Relaxed structures from a DFT study of Ir(cod)Cp adsorbed on Ir(111) precovered with 7.4 O per nm²

They can include metastable forms and reference structures, such as a clean host or a free molecule. Learned potentials proposed many of the starting structures, and made any amorphous part.

A slab (C13H17Ir151O12), relaxed in rev-vdW-DF2 with the first 100 atoms held:
193
Lattice="13.643 0 0 -6.8215 11.8152 0 0 0 32.5" pbc="T T F"
Ir 1.364 0.788 6
Ir 4.093 0.788 6
Ir 6.821 0.788 6
Ir 9.55 0.788 6
Ir 12.279 0.788 6
Ir 0 3.151 6
Ir 2.729 3.151 6
Ir 5.457 3.151 6
Ir 8.186 3.151 6
Ir 10.914 3.151 6
Ir -1.364 5.514 6
Ir 1.364 5.514 6
Ir 4.093 5.514 6
Ir 6.822 5.514 6
Ir 9.55 5.514 6
Ir -2.729 7.877 6
Ir 0 7.877 6
Ir 2.729 7.877 6
Ir 5.457 7.877 6
Ir 8.186 7.877 6
Ir -4.093 10.24 6
Ir -1.364 10.24 6
Ir 1.364 10.24 6
Ir 4.093 10.24 6
Ir 6.822 10.24 6
Ir 0 0 8.228
Ir 2.729 0 8.228
Ir 5.457 0 8.228
Ir 8.186 0 8.228
Ir 10.914 0 8.228
Ir -1.364 2.363 8.228
Ir 1.364 2.363 8.228
Ir 4.093 2.363 8.228
Ir 6.822 2.363 8.228
Ir 9.55 2.363 8.228
Ir -2.729 4.726 8.228
Ir 0 4.726 8.228
Ir 2.729 4.726 8.228
Ir 5.457 4.726 8.228
Ir 8.186 4.726 8.228
Ir -4.093 7.089 8.228
Ir -1.364 7.089 8.228
Ir 1.364 7.089 8.228
Ir 4.093 7.089 8.228
Ir 6.821 7.089 8.228
Ir -5.457 9.452 8.228
Ir -2.729 9.452 8.228
Ir 0 9.452 8.228
Ir 2.729 9.452 8.228
Ir 5.457 9.452 8.228
Ir 0 1.575 10.456
Ir 2.729 1.575 10.456
Ir 5.457 1.575 10.456
Ir 8.186 1.575 10.456
Ir 10.914 1.575 10.456
Ir -1.364 3.938 10.456
Ir 1.364 3.938 10.456
Ir 4.093 3.938 10.456
Ir 6.822 3.938 10.456
Ir 9.55 3.938 10.456
Ir -2.729 6.301 10.456
Ir 0 6.301 10.456
Ir 2.729 6.301 10.456
Ir 5.457 6.301 10.456
Ir 8.186 6.301 10.456
Ir -4.093 8.665 10.456
Ir -1.364 8.665 10.456
Ir 1.364 8.665 10.456
Ir 4.093 8.665 10.456
Ir 6.821 8.665 10.456
Ir -5.457 11.027 10.456
Ir -2.729 11.027 10.456
Ir 0 11.027 10.456
Ir 2.729 11.027 10.456
Ir 5.457 11.027 10.456
Ir 1.364 0.788 12.684
Ir 4.093 0.788 12.684
Ir 6.821 0.788 12.684
Ir 9.55 0.788 12.684
Ir 12.279 0.788 12.684
Ir 0 3.151 12.684
Ir 2.729 3.151 12.684
Ir 5.457 3.151 12.684
Ir 8.186 3.151 12.684
Ir 10.914 3.151 12.684
Ir -1.364 5.514 12.684
Ir 1.364 5.514 12.684
Ir 4.093 5.514 12.684
Ir 6.822 5.514 12.684
Ir 9.55 5.514 12.684
Ir -2.729 7.877 12.684
Ir 0 7.877 12.684
Ir 2.729 7.877 12.684
Ir 5.457 7.877 12.684
Ir 8.186 7.877 12.684
Ir -4.093 10.24 12.684
Ir -1.364 10.24 12.684
Ir 1.364 10.24 12.684
Ir 4.093 10.24 12.684
Ir 6.822 10.24 12.684
Ir 5.465 0.003 14.871
Ir 8.186 0.003 14.94
Ir 10.912 0.004 14.862
Ir 13.631 0.003 14.91
Ir 12.277 2.35 14.919
Ir 1.373 2.371 14.919
Ir 4.082 2.355 14.902
Ir 6.827 2.367 14.944
Ir 9.552 2.369 14.872
Ir -2.727 4.727 14.918
Ir -0.01 4.726 14.868
Ir 2.714 4.739 14.923
Ir 5.461 4.717 14.896
Ir 8.19 4.74 14.9
Ir -1.361 7.098 14.922
Ir 1.358 7.093 14.864
Ir 4.081 7.088 14.936
Ir 6.818 7.091 14.863
Ir 9.539 7.081 14.899
Ir 0 9.44 14.918
Ir 5.459 9.434 14.916
Ir -5.446 9.467 14.913
Ir -2.736 9.454 14.924
Ir 2.727 9.472 14.897
Ir -4.079 11.812 14.891
Ir 5.466 1.596 17.122
Ir 10.916 1.571 17.13
Ir -1.445 3.936 17.131
Ir 4.077 3.933 17.065
Ir 9.607 3.986 17.149
Ir -2.704 6.213 17.133
Ir -0.009 6.301 17.132
Ir 5.43 6.29 17.114
Ir 1.363 8.665 17.127
Ir 6.823 8.677 17.096
Ir -5.457 11.023 17.094
Ir 0.032 11.01 17.117
Ir 5.476 11.011 17.094
Ir -0.092 1.508 17.171
Ir 8.116 1.528 17.209
Ir 2.74 1.624 17.176
Ir 1.393 3.931 17.19
Ir 6.75 3.92 17.17
Ir 2.772 6.269 17.198
Ir 8.194 6.289 17.193
Ir -1.268 8.613 17.173
Ir 4.187 8.618 17.19
Ir -4.115 8.732 17.173
Ir -2.741 11.001 17.204
Ir 2.692 11.012 17.196
O 1.338 0.737 18.44
O -0.085 3.159 18.409
O 8.243 3.19 18.401
O -2.719 7.794 18.403
O 2.708 7.902 18.434
O 4.159 10.248 18.438
O 4.154 0.831 18.458
O 9.585 0.822 18.457
O 1.318 5.544 18.454
O 6.729 5.519 18.462
O 8.13 7.927 18.461
O -1.277 10.237 18.459
H 6.948 9.662 19.823
H -4.292 9.772 19.965
H 5.596 11.5 20.38
H 7.246 6.563 20.534
H -3.788 7.232 20.588
C 7.364 10.305 20.609
H 2.784 0.522 20.664
C -4.858 10.345 20.707
H 0.165 0.582 20.979
C 6.456 11.437 21.065
C 7.81 6.838 21.423
C -4.081 11.471 21.351
C 9.196 7.184 21.453
H -3.042 11.129 21.476
Ir 8.018 8.981 22.189
H 5.005 10.628 22.454
C 5.945 11.199 22.499
H 1.433 0.878 22.608
C 2.162 0.061 22.721
C 7.301 6.92 22.758
C -4.083 7.484 22.806
H 12.524 0.345 22.993
H 6.279 6.713 23.063
H -3.092 7.755 23.158
C 6.925 10.406 23.342
H 2.97 0.458 23.353
C -5.319 10.702 23.436
C 8.374 7.346 23.616
H 6.472 9.911 24.21
H -4.817 10.383 24.357
H 8.317 7.476 24.694

A slab (C13H17Ir151O12), relaxed in rev-vdW-DF2 with the first 100 atoms held:
193
Lattice="13.643 0 0 -6.8215 11.8152 0 0 0 32.5" pbc="T T F"
Ir 1.364 0.788 6
Ir 4.093 0.788 6
Ir 6.821 0.788 6
Ir 9.55 0.788 6
Ir 12.279 0.788 6
Ir 0 3.151 6
Ir 2.729 3.151 6
Ir 5.457 3.151 6
Ir 8.186 3.151 6
Ir 10.914 3.151 6
Ir -1.364 5.514 6
Ir 1.364 5.514 6
Ir 4.093 5.514 6
Ir 6.822 5.514 6
Ir 9.55 5.514 6
Ir -2.729 7.877 6
Ir 0 7.877 6
Ir 2.729 7.877 6
Ir 5.457 7.877 6
Ir 8.186 7.877 6
Ir -4.093 10.24 6
Ir -1.364 10.24 6
Ir 1.364 10.24 6
Ir 4.093 10.24 6
Ir 6.822 10.24 6
Ir 0 0 8.228
Ir 2.729 0 8.228
Ir 5.457 0 8.228
Ir 8.186 0 8.228
Ir 10.914 0 8.228
Ir -1.364 2.363 8.228
Ir 1.364 2.363 8.228
Ir 4.093 2.363 8.228
Ir 6.822 2.363 8.228
Ir 9.55 2.363 8.228
Ir -2.729 4.726 8.228
Ir 0 4.726 8.228
Ir 2.729 4.726 8.228
Ir 5.457 4.726 8.228
Ir 8.186 4.726 8.228
Ir -4.093 7.089 8.228
Ir -1.364 7.089 8.228
Ir 1.364 7.089 8.228
Ir 4.093 7.089 8.228
Ir 6.821 7.089 8.228
Ir -5.457 9.452 8.228
Ir -2.729 9.452 8.228
Ir 0 9.452 8.228
Ir 2.729 9.452 8.228
Ir 5.457 9.452 8.228
Ir 0 1.575 10.456
Ir 2.729 1.575 10.456
Ir 5.457 1.575 10.456
Ir 8.186 1.575 10.456
Ir 10.914 1.575 10.456
Ir -1.364 3.938 10.456
Ir 1.364 3.938 10.456
Ir 4.093 3.938 10.456
Ir 6.822 3.938 10.456
Ir 9.55 3.938 10.456
Ir -2.729 6.301 10.456
Ir 0 6.301 10.456
Ir 2.729 6.301 10.456
Ir 5.457 6.301 10.456
Ir 8.186 6.301 10.456
Ir -4.093 8.665 10.456
Ir -1.364 8.665 10.456
Ir 1.364 8.665 10.456
Ir 4.093 8.665 10.456
Ir 6.821 8.665 10.456
Ir -5.457 11.027 10.456
Ir -2.729 11.027 10.456
Ir 0 11.027 10.456
Ir 2.729 11.027 10.456
Ir 5.457 11.027 10.456
Ir 1.364 0.788 12.684
Ir 4.093 0.788 12.684
Ir 6.821 0.788 12.684
Ir 9.55 0.788 12.684
Ir 12.279 0.788 12.684
Ir 0 3.151 12.684
Ir 2.729 3.151 12.684
Ir 5.457 3.151 12.684
Ir 8.186 3.151 12.684
Ir 10.914 3.151 12.684
Ir -1.364 5.514 12.684
Ir 1.364 5.514 12.684
Ir 4.093 5.514 12.684
Ir 6.822 5.514 12.684
Ir 9.55 5.514 12.684
Ir -2.729 7.877 12.684
Ir 0 7.877 12.684
Ir 2.729 7.877 12.684
Ir 5.457 7.877 12.684
Ir 8.186 7.877 12.684
Ir -4.093 10.24 12.684
Ir -1.364 10.24 12.684
Ir 1.364 10.24 12.684
Ir 4.093 10.24 12.684
Ir 6.822 10.24 12.684
Ir 5.463 0.003 14.871
Ir 8.186 0.003 14.938
Ir 10.913 0.004 14.862
Ir 13.631 0.001 14.912
Ir 12.277 2.349 14.92
Ir 1.372 2.371 14.919
Ir 4.082 2.355 14.902
Ir 6.827 2.367 14.942
Ir 9.553 2.369 14.872
Ir -2.728 4.727 14.917
Ir -0.01 4.726 14.867
Ir 2.715 4.739 14.923
Ir 5.461 4.718 14.897
Ir 8.189 4.741 14.9
Ir -1.361 7.097 14.92
Ir 1.358 7.092 14.863
Ir 4.081 7.088 14.936
Ir 6.819 7.092 14.865
Ir 9.539 7.082 14.901
Ir 0 9.44 14.915
Ir 5.459 9.434 14.917
Ir -5.447 9.466 14.916
Ir -2.737 9.454 14.923
Ir 2.727 9.472 14.896
Ir -4.08 11.811 14.892
Ir 5.467 1.597 17.123
Ir 10.919 1.571 17.128
Ir -1.445 3.937 17.131
Ir 4.077 3.931 17.066
Ir 9.609 3.988 17.147
Ir -2.703 6.214 17.135
Ir -0.007 6.301 17.132
Ir 5.431 6.289 17.117
Ir 1.362 8.665 17.12
Ir 6.826 8.678 17.103
Ir -5.458 11.023 17.1
Ir 0.034 11.012 17.112
Ir 5.475 11.01 17.098
Ir -0.087 1.504 17.173
Ir 8.118 1.533 17.197
Ir 2.735 1.623 17.179
Ir 1.394 3.932 17.19
Ir 6.75 3.922 17.171
Ir 2.772 6.268 17.197
Ir 8.193 6.295 17.204
Ir -1.272 8.609 17.163
Ir 4.188 8.617 17.188
Ir -4.119 8.733 17.185
Ir -2.743 11.003 17.2
Ir 2.693 11.011 17.19
O 1.338 0.727 18.448
O -0.084 3.159 18.404
O 8.246 3.191 18.399
O -2.715 7.794 18.398
O 2.708 7.902 18.434
O 4.153 10.248 18.441
O 4.15 0.831 18.457
O 9.587 0.823 18.454
O 1.318 5.546 18.456
O 6.729 5.518 18.46
O 8.124 7.939 18.47
O -1.279 10.232 18.452
H 7.635 0.152 19.873
H 0.082 8.807 20.045
H 2.574 9.801 20.442
H -1.465 11.417 20.381
C 7.228 0.555 20.808
H 7.668 2.67 20.798
C 0.571 8.937 21.008
C 5.871 0.243 21.105
H 9.039 1.614 21.127
C 1.898 9.443 21.216
C 7.969 1.757 21.348
H 3.951 1.1 21.523
H 5.295 2.192 21.83
C 4.971 1.145 21.935
C 0.029 8.563 22.286
Ir 0.343 10.773 22.253
H -0.942 8.105 22.458
C 2.161 9.437 22.615
C 7.772 1.936 22.868
H 6.922 2.606 23.073
H 3.073 9.786 23.092
H 8.658 2.432 23.291
C 0.998 8.923 23.286
C 4.957 0.712 23.413
C 7.554 0.607 23.583
H -2.672 11.795 23.567
C 6.256 0.057 23.84
H 4.726 1.571 24.073
H 8.349 0.32 24.28
H 0.899 8.768 24.358
H -0.657 11.238 24.731

A slab (C13H17Ir151O12), relaxed in rev-vdW-DF2 with the first 100 atoms held:
193
Lattice="13.643 0 0 -6.8215 11.8152 0 0 0 32.5" pbc="T T F"
Ir 1.364 0.788 6
Ir 4.093 0.788 6
Ir 6.821 0.788 6
Ir 9.55 0.788 6
Ir 12.279 0.788 6
Ir 0 3.151 6
Ir 2.729 3.151 6
Ir 5.457 3.151 6
Ir 8.186 3.151 6
Ir 10.914 3.151 6
Ir -1.364 5.514 6
Ir 1.364 5.514 6
Ir 4.093 5.514 6
Ir 6.822 5.514 6
Ir 9.55 5.514 6
Ir -2.729 7.877 6
Ir 0 7.877 6
Ir 2.729 7.877 6
Ir 5.457 7.877 6
Ir 8.186 7.877 6
Ir -4.093 10.24 6
Ir -1.364 10.24 6
Ir 1.364 10.24 6
Ir 4.093 10.24 6
Ir 6.822 10.24 6
Ir 0 0 8.228
Ir 2.729 0 8.228
Ir 5.457 0 8.228
Ir 8.186 0 8.228
Ir 10.914 0 8.228
Ir -1.364 2.363 8.228
Ir 1.364 2.363 8.228
Ir 4.093 2.363 8.228
Ir 6.822 2.363 8.228
Ir 9.55 2.363 8.228
Ir -2.729 4.726 8.228
Ir 0 4.726 8.228
Ir 2.729 4.726 8.228
Ir 5.457 4.726 8.228
Ir 8.186 4.726 8.228
Ir -4.093 7.089 8.228
Ir -1.364 7.089 8.228
Ir 1.364 7.089 8.228
Ir 4.093 7.089 8.228
Ir 6.821 7.089 8.228
Ir -5.457 9.452 8.228
Ir -2.729 9.452 8.228
Ir 0 9.452 8.228
Ir 2.729 9.452 8.228
Ir 5.457 9.452 8.228
Ir 0 1.575 10.456
Ir 2.729 1.575 10.456
Ir 5.457 1.575 10.456
Ir 8.186 1.575 10.456
Ir 10.914 1.575 10.456
Ir -1.364 3.938 10.456
Ir 1.364 3.938 10.456
Ir 4.093 3.938 10.456
Ir 6.822 3.938 10.456
Ir 9.55 3.938 10.456
Ir -2.729 6.301 10.456
Ir 0 6.301 10.456
Ir 2.729 6.301 10.456
Ir 5.457 6.301 10.456
Ir 8.186 6.301 10.456
Ir -4.093 8.665 10.456
Ir -1.364 8.665 10.456
Ir 1.364 8.665 10.456
Ir 4.093 8.665 10.456
Ir 6.821 8.665 10.456
Ir -5.457 11.027 10.456
Ir -2.729 11.027 10.456
Ir 0 11.027 10.456
Ir 2.729 11.027 10.456
Ir 5.457 11.027 10.456
Ir 1.364 0.788 12.684
Ir 4.093 0.788 12.684
Ir 6.821 0.788 12.684
Ir 9.55 0.788 12.684
Ir 12.279 0.788 12.684
Ir 0 3.151 12.684
Ir 2.729 3.151 12.684
Ir 5.457 3.151 12.684
Ir 8.186 3.151 12.684
Ir 10.914 3.151 12.684
Ir -1.364 5.514 12.684
Ir 1.364 5.514 12.684
Ir 4.093 5.514 12.684
Ir 6.822 5.514 12.684
Ir 9.55 5.514 12.684
Ir -2.729 7.877 12.684
Ir 0 7.877 12.684
Ir 2.729 7.877 12.684
Ir 5.457 7.877 12.684
Ir 8.186 7.877 12.684
Ir -4.093 10.24 12.684
Ir -1.364 10.24 12.684
Ir 1.364 10.24 12.684
Ir 4.093 10.24 12.684
Ir 6.822 10.24 12.684
Ir 5.464 0.002 14.872
Ir 8.185 0.004 14.939
Ir 10.912 0.003 14.863
Ir 13.632 0.001 14.91
Ir 12.277 2.349 14.918
Ir 1.374 2.372 14.917
Ir 4.082 2.355 14.903
Ir 6.827 2.366 14.944
Ir 9.551 2.37 14.869
Ir -2.727 4.726 14.916
Ir -0.01 4.727 14.867
Ir 2.715 4.739 14.923
Ir 5.462 4.717 14.898
Ir 8.189 4.741 14.9
Ir -1.36 7.098 14.919
Ir 1.358 7.093 14.864
Ir 4.08 7.088 14.937
Ir 6.818 7.092 14.864
Ir 9.538 7.083 14.899
Ir 0 9.441 14.916
Ir 5.459 9.433 14.916
Ir -5.447 9.467 14.917
Ir -2.736 9.454 14.925
Ir 2.727 9.472 14.898
Ir -4.079 11.811 14.892
Ir 5.466 1.597 17.123
Ir 10.915 1.574 17.123
Ir -1.444 3.938 17.127
Ir 4.078 3.933 17.066
Ir 9.604 3.986 17.143
Ir -2.706 6.22 17.122
Ir -0.01 6.3 17.133
Ir 5.432 6.289 17.117
Ir 1.362 8.665 17.127
Ir 6.826 8.678 17.104
Ir -5.458 11.022 17.099
Ir 0.033 11.01 17.116
Ir 5.476 11.011 17.095
Ir -0.084 1.508 17.16
Ir 8.115 1.529 17.209
Ir 2.738 1.621 17.18
Ir 1.395 3.931 17.186
Ir 6.753 3.921 17.173
Ir 2.772 6.269 17.198
Ir 8.194 6.295 17.202
Ir -1.27 8.613 17.172
Ir 4.188 8.617 17.19
Ir -4.12 8.733 17.186
Ir -2.74 11.001 17.207
Ir 2.692 11.013 17.194
O 1.335 0.729 18.45
O -0.084 3.157 18.406
O 8.246 3.189 18.407
O -2.719 7.794 18.398
O 2.708 7.902 18.433
O 4.155 10.25 18.436
O 4.153 0.832 18.458
O 9.583 0.823 18.461
O 1.317 5.542 18.459
O 6.732 5.519 18.46
O 8.124 7.937 18.472
O -1.274 10.237 18.456
H 12.123 0.87 19.592
H 10.446 4.878 19.684
H -1.265 6.106 20.02
H 0.077 4.294 20.648
C 12.198 0.865 20.676
C 10.565 5.163 20.743
H 9.828 5.971 20.919
H 0.74 1.261 21.026
C -1.639 5.667 20.959
H 9.419 3.331 21.164
H 10.081 0.477 21.319
C -0.251 1.089 21.441
C -0.702 4.544 21.378
C 11.116 0.665 21.596
C 10.235 3.943 21.571
H -1.61 6.48 21.701
Ir 11.952 2.713 21.925
C -0.417 4.233 22.742
C 13.055 0.935 22.831
C 11.658 0.676 22.925
H 0.571 3.808 22.954
C 10.467 3.862 22.981
H -2.881 5.972 23.311
H 9.824 3.179 23.546
H 0.098 1.033 23.668
H 11.095 0.543 23.845
C -2.597 5.021 23.786
C -1.066 4.92 23.927
H -0.619 5.921 24.081
H -0.824 4.332 24.827
H 10.588 5.031 24.786

A slab (C13H17Ir151O12), relaxed in rev-vdW-DF2 with the first 100 atoms held:
193
Lattice="13.643 0 0 -6.8215 11.8152 0 0 0 32.5" pbc="T T F"
Ir 1.364 0.788 6
Ir 4.093 0.788 6
Ir 6.821 0.788 6
Ir 9.55 0.788 6
Ir 12.279 0.788 6
Ir 0 3.151 6
Ir 2.729 3.151 6
Ir 5.457 3.151 6
Ir 8.186 3.151 6
Ir 10.914 3.151 6
Ir -1.364 5.514 6
Ir 1.364 5.514 6
Ir 4.093 5.514 6
Ir 6.822 5.514 6
Ir 9.55 5.514 6
Ir -2.729 7.877 6
Ir 0 7.877 6
Ir 2.729 7.877 6
Ir 5.457 7.877 6
Ir 8.186 7.877 6
Ir -4.093 10.24 6
Ir -1.364 10.24 6
Ir 1.364 10.24 6
Ir 4.093 10.24 6
Ir 6.822 10.24 6
Ir 0 0 8.228
Ir 2.729 0 8.228
Ir 5.457 0 8.228
Ir 8.186 0 8.228
Ir 10.914 0 8.228
Ir -1.364 2.363 8.228
Ir 1.364 2.363 8.228
Ir 4.093 2.363 8.228
Ir 6.822 2.363 8.228
Ir 9.55 2.363 8.228
Ir -2.729 4.726 8.228
Ir 0 4.726 8.228
Ir 2.729 4.726 8.228
Ir 5.457 4.726 8.228
Ir 8.186 4.726 8.228
Ir -4.093 7.089 8.228
Ir -1.364 7.089 8.228
Ir 1.364 7.089 8.228
Ir 4.093 7.089 8.228
Ir 6.821 7.089 8.228
Ir -5.457 9.452 8.228
Ir -2.729 9.452 8.228
Ir 0 9.452 8.228
Ir 2.729 9.452 8.228
Ir 5.457 9.452 8.228
Ir 0 1.575 10.456
Ir 2.729 1.575 10.456
Ir 5.457 1.575 10.456
Ir 8.186 1.575 10.456
Ir 10.914 1.575 10.456
Ir -1.364 3.938 10.456
Ir 1.364 3.938 10.456
Ir 4.093 3.938 10.456
Ir 6.822 3.938 10.456
Ir 9.55 3.938 10.456
Ir -2.729 6.301 10.456
Ir 0 6.301 10.456
Ir 2.729 6.301 10.456
Ir 5.457 6.301 10.456
Ir 8.186 6.301 10.456
Ir -4.093 8.665 10.456
Ir -1.364 8.665 10.456
Ir 1.364 8.665 10.456
Ir 4.093 8.665 10.456
Ir 6.821 8.665 10.456
Ir -5.457 11.027 10.456
Ir -2.729 11.027 10.456
Ir 0 11.027 10.456
Ir 2.729 11.027 10.456
Ir 5.457 11.027 10.456
Ir 1.364 0.788 12.684
Ir 4.093 0.788 12.684
Ir 6.821 0.788 12.684
Ir 9.55 0.788 12.684
Ir 12.279 0.788 12.684
Ir 0 3.151 12.684
Ir 2.729 3.151 12.684
Ir 5.457 3.151 12.684
Ir 8.186 3.151 12.684
Ir 10.914 3.151 12.684
Ir -1.364 5.514 12.684
Ir 1.364 5.514 12.684
Ir 4.093 5.514 12.684
Ir 6.822 5.514 12.684
Ir 9.55 5.514 12.684
Ir -2.729 7.877 12.684
Ir 0 7.877 12.684
Ir 2.729 7.877 12.684
Ir 5.457 7.877 12.684
Ir 8.186 7.877 12.684
Ir -4.093 10.24 12.684
Ir -1.364 10.24 12.684
Ir 1.364 10.24 12.684
Ir 4.093 10.24 12.684
Ir 6.822 10.24 12.684
Ir 5.463 0.005 14.871
Ir 8.185 0.004 14.938
Ir 10.913 0.003 14.862
Ir 13.631 0.002 14.911
Ir 1.377 2.372 14.917
Ir 4.081 2.368 14.925
Ir 6.822 2.367 14.936
Ir 9.551 2.369 14.871
Ir 12.278 2.35 14.92
Ir -2.728 4.726 14.917
Ir -0.008 4.726 14.865
Ir 2.725 4.734 14.941
Ir 5.451 4.713 14.912
Ir 8.188 4.742 14.895
Ir -1.36 7.097 14.922
Ir 1.359 7.09 14.86
Ir 4.083 7.081 14.932
Ir 6.817 7.092 14.861
Ir 9.537 7.082 14.902
Ir 0 9.44 14.913
Ir 5.458 9.434 14.917
Ir -5.447 9.468 14.915
Ir -2.738 9.455 14.925
Ir 2.726 9.471 14.895
Ir -4.078 11.814 14.891
Ir 5.476 1.582 17.113
Ir 10.917 1.57 17.127
Ir -1.447 3.935 17.131
Ir 6.781 3.926 17.132
Ir 9.604 3.985 17.145
Ir -2.705 6.211 17.136
Ir -0.015 6.305 17.127
Ir 5.435 6.304 17.108
Ir 1.36 8.666 17.122
Ir 6.825 8.677 17.102
Ir -5.463 11.02 17.1
Ir 0.031 11.005 17.113
Ir 5.474 11.011 17.097
Ir -0.09 1.504 17.173
Ir 8.12 1.527 17.205
Ir 2.725 1.605 17.173
Ir 1.371 3.927 17.158
Ir 4.08 3.913 17.184
Ir 2.766 6.287 17.176
Ir 8.201 6.299 17.2
Ir -1.269 8.617 17.169
Ir 4.181 8.62 17.185
Ir -4.125 8.734 17.183
Ir -2.743 10.994 17.207
Ir 2.692 11.012 17.194
O -0.088 3.159 18.412
O 8.241 3.186 18.411
O 1.319 5.547 18.442
O 6.735 5.516 18.45
O -2.719 7.794 18.389
O 2.701 7.906 18.44
O 4.156 10.246 18.436
O 1.333 0.725 18.454
O 4.152 0.822 18.451
O 9.584 0.822 18.455
O 8.12 7.937 18.477
O -1.274 10.237 18.46
H 4.368 5.024 19.312
C 4.153 3.876 19.36
H 6.294 3.21 19.85
H 1.963 4.033 20.008
C 5.244 3.218 20.133
C 2.958 3.647 20.217
H 4.123 8.104 20.404
H 6.813 5.918 20.912
H 2.424 6.602 21.116
H 6.326 8.19 21.133
C 4.691 2.517 21.232
C 3.289 2.779 21.282
Ir 4.423 4.813 21.418
C 4.21 7.846 21.47
C 6.076 6.135 21.693
C 3.344 6.625 21.714
C 5.693 7.606 21.818
H 5.249 1.898 21.931
H 2.594 2.396 22.026
H 3.806 8.715 22.023
H 6.736 4.379 22.753
C 6.019 5.209 22.784
H 5.927 7.963 22.833
C 3.343 5.883 22.938
H 2.427 5.33 23.174
C 4.181 6.295 24.143
H 4.339 7.383 24.121
C 5.525 5.549 24.174
H 5.404 4.603 24.726
H 6.291 6.131 24.721
H 3.62 6.085 25.066
